| Formula | Symmetry | Case | Theory | Result |
|---|---|---|---|---|
| HfPtS4 | P-3m1 | - | r2SCAN+D3(BJ) | a-axis lattice constant 3.576 angstrom; unit-cell parameter c 11.10 angstrom |
| Cd5ZnSe6 | P31m | - | DFT-r2SCAN | a-axis lattice constant 7.417 angstrom; unit-cell parameter c 6.999 angstrom; mass density 5.484 g cm⁻³; average nearest-neighbor distance ⟨dNN⟩ 2.572 angstrom; shortest interatomic distance 2.466 angstrom |
| Hf4ZrS8Te2 | P3m1 | - | r2SCAN+D3(BJ) | a-axis lattice constant 3.693 angstrom; unit-cell parameter c 30.47 angstrom |
| Ta2NbWC3 | R3m | - | DFT-r2SCAN | a-axis lattice constant 3.105 angstrom; unit-cell parameter c 30.25 angstrom |
| MnAl2Si | P63/mmc | - | DFT-r2SCAN | a-axis lattice constant 3.970 angstrom; unit-cell parameter c 7.943 angstrom |
| Ti3V | - | (110)-oriented film, with a thickness of about 11 Å | DFT-PBEsol | a-axis lattice constant 4.246 angstrom; b-axis length 5.486 angstrom; average nearest-neighbor distance ⟨dNN⟩ 2.632 angstrom; thickness between the outermost atoms 9.344 angstrom |
| YSc2In3Se6 | C2/m | Zn_In (site 1 of 2), substitution level 1/9 | DFT-r2SCAN | a-axis lattice constant 6.910 angstrom; b-axis length 11.96 angstrom; unit-cell parameter c 7.924 angstrom; mean dopant–neighbour distance over the 6 closest atoms 3.185 angstrom; change in cell volume per atom -1.429 % |
| ScCoGa3 | Pm-3m | Si_Ga (14-fold site), substitution level 1/18 | DFT-r2SCAN | a-axis lattice constant 6.063 angstrom; mean dopant–neighbour distance over the 14 closest atoms 2.985 angstrom; change in cell volume per atom -0.534 % |
| alpha-sodium monouranate | - | N_O (5-fold site), x_N = 6.25% | DFT-PBEsol | a-axis lattice constant 5.705 angstrom; b-axis length 9.730 angstrom; unit-cell parameter c 3.498 angstrom; mean nearest-neighbor distance dNN of the dopant site 1.868 angstrom; change in cell volume per atom 0.161 % |
| molybdenum(VI) tetrachloride oxide | I4 | vanadium dopant on a Mo site, substitution level 1/4 | r2SCAN+D3(BJ) | a-axis lattice constant 8.358 angstrom; unit-cell parameter c 4.032 angstrom; mean nearest-neighbor distance dNN of the dopant site 1.583 angstrom; change in cell volume per atom 0.582 % |
| ScSb3Se4Te2 | - | Ge_Sb (site 3 of 3) in a sheet, substitution level 1/6 | DFT-r2SCAN | a-axis lattice constant 4.028 angstrom; b-axis length 7.100 angstrom; thickness between the outermost atoms 6.869 angstrom; mean dopant–neighbour distance over the 6 closest atoms 3.000 angstrom; areal strain based on area per atom -1.774 % |
| AgInSSe | I212121 | - | DFT-HSE06 | a-axis lattice constant 5.971 angstrom; b-axis length 6.099 angstrom; unit-cell parameter c 11.62 angstrom |